| formula | space group | method | result |
|---|---|---|---|
| NbTiB4 | I-4m2 | r2SCAN | nearest neighbours (B–B) 1.74 Å; nearest neighbours (Ti–B) 2.36 Å; nearest neighbours (Nb–B) 2.39 Å |
| K2VCl4F2 | C2/m | r2SCAN+U+rVV10 | nearest neighbours (V–F) 1.78 Å; nearest neighbours (V–Cl) 2.35 Å; nearest neighbours (K–F) 2.90 Å |
| Mg16GaAl12 | Cm | r2SCAN | nearest neighbours (Al–Al) 2.67 Å; nearest neighbours (Ga–Al) 2.73 Å; nearest neighbours (Mg–Al) 2.84 Å; nearest neighbours (Mg–Ga) 2.98 Å; nearest neighbours (Mg–Mg) 3.01 Å |
| MgSrRbBr5 | C2/c | r2SCAN+rVV10 | nearest neighbours (Mg–Br) 2.49 Å; nearest neighbours (Sr–Br) 2.92 Å; nearest neighbours (Rb–Br) 3.30 Å |